DFT results

1. ordered GaP0.6As0.4 (#44), (100) facet, film 7.8 angstroms in thickness: r2SCAN+D4 E_vac − E_VBM 5.4 eV
2. Ga5Sc4Ca (#123), (101) facet, film 9.9 angstroms in thickness: PET-OMat-S (machine-learned potential) specific surface energy 1.1 J m⁻²
3. Tl2TeCl2Br4 (#12), (110) facet, film 11.9 angstroms in thickness: GGA-PBEsol calculated Eg 2.2 eV
4. Zn3CdMg2S6 (#8), Cl incorporated on the S sublattice (next to 2 Cd and 2 Zn), sublattice concentration 1/12: LDA (remark: doubtful: it includes the strain energy of another functional's geometry) substitutional energy 1.4 eV
5. GaAlAg2S4 (#5): HSE06 calculated Eg 2.7 eV
6. AuY5Te4 (#87), (001) facet, film 12.1 angstroms in thickness: rMS-RPBEl E_vac − EF 3.0 eV
7. Ga3RuY3Ge2 (#189), (10-10) facet, film 17.9 angstroms in thickness: WC E_vac − EF 2.8 eV
8. CuScBaS3 (#63), As incorporated on the S sublattice (6-fold site), sublattice concentration 1/18: r²SCAN cell length a 3.896 Å, lattice constant b 13.51 Å, cell parameter along the c axis 9.837 Å, average distance from the impurity site to its closest neighbour 2.358 Å, volume change per atom 0.680 %
9. YFeF6, Co substituting for Fe in a sheet, 16.7% Co: r²SCAN E_vac − E_VBM 8.4 eV
10. SnHgAg2Se2Te2 (#42), Bi incorporated on the Hg sublattice, sublattice concentration 1/4: HSE06 D(E) averaged from about 0.4 eV below to about 0.4 eV above EF 0.108 states/eV per atom
11. ThOsSi3 (I4mm), (100) surface, 8.4 Å film: MS-PBEl D(E) averaged from about 0.2 eV below to about 0.2 eV above EF 0.511 states/eV per atom
12. yttrium disulfide (#14): r²SCAN (remark: without LO-TO splitting) highest-frequency Γ mode without LO–TO splitting 403 1/cm
13. Zn3GeSb4 (#121), neutral Ge on the Zn site (site 1 of 2), 32-atom supercell, referenced to the pure elements: LDA (remark: doubtful: it includes the strain energy of another functional's geometry) defect formation enthalpy ΔHf -0.4 eV
14. AuBaGe, slab cut parallel to the (11-20) plane, ≈9-Å-thick layer with the outermost Ba substituted by Ca, indices in the ordered crystal's lattice basis: r²SCAN D(E) averaged from about 0.2 eV below to about 0.2 eV above EF 0.825 states/eV per atom
15. YTaN2 (P63/mmc), (11-20) surface, 6.3 Å film: GGA-PBEsol D(E) averaged from about 0.2 eV below to about 0.2 eV above EF 0.457 states/eV per atom
16. Zn4CuMg5 (#123), neutral Zn on the Mg site (site 3 of 3), supercell of 40 atoms: HSE06 D(E) averaged from about 0.4 eV below to about 0.4 eV above EF 0.248 states/eV per atom
17. NbHf4N4 (#87), (001) facet, film 9.1 angstroms in thickness: HSEsol calculated Eg 0.0 eV
18. Sc5Ge3 (#193), Ti incorporated on the Sc sublattice (8-fold site), sublattice concentration 1/20: optB88-vdW D(E) averaged from about 0.4 eV below to about 0.4 eV above EF 0.731 states/eV per atom
19. AlAgAu4Mg2 (#166): EAM (force field) (remark: without LO-TO splitting) highest-frequency Γ mode without LO–TO splitting 291 1/cm
20. B11 AuTi, (100) facet, film 8.3 angstroms in thickness: r2SCAN+SOC E_vac − EF 3.7 eV
21. Mo2TiS6 (#8), nanosheet, 2 monolayers: LDA (remark: doubtful) E_vac − EF 6.2 eV
22. CrCaF6 (#148), neutral Ca-site vacancy, 32-atom supercell, referenced to the pure elements: r²SCAN (remark: doubtful) defect formation enthalpy ΔHf 11.5 eV
23. Au3Li2NaC6 (#155): GGA-PBEsol average electron effective mass 0.25 m_e
24. CoIr2Sc3 (#164), neutral Ir-site vacancy (site 2 of 3), 36-atom supercell, referenced to the pure elements: r²SCAN defect formation enthalpy ΔHf 2.5 eV
25. AlPd3 (#221): PET-OMat-S (machine-learned potential) volume 15 Å³/atom
26. In3P2Sb (#119): GGA-PBEsol volume 28 Å³/atom
27. Cu2Co (#187), (11-20) facet, film 6.2 angstroms in thickness: HSEsol net magnetic moment μ 0.6 μB/atom
28. CuAgBaSb2, slab cut parallel to the (100) plane, around 7 Å in thickness, indices relative to the ordered structure's axes: GGA-PBEsol cell length a 4.711 Å, lattice constant b 10.89 Å, mean nearest-neighbour distance 2.815 Å, thickness between the outermost atoms 5.080 Å
29. AuPd2Si4 (#166): GGA-PBEsol E_f -0.3 eV/atom
30. Al4Sc2As5Se (#5): AM05 (remark: doubtful: it includes the strain energy of another functional's geometry) E_f -0.6 eV/atom
31. In2Cs2As2O (#12), (010) facet, film 4.3 angstroms in thickness: GGA-PBEsol E_vac − E_VBM 2.6 eV
32. Sc5Y3N8 (#12), As incorporated on the N sublattice (site 1 of 4), sublattice concentration 1/16: r²SCAN substitutional energy 3.9 eV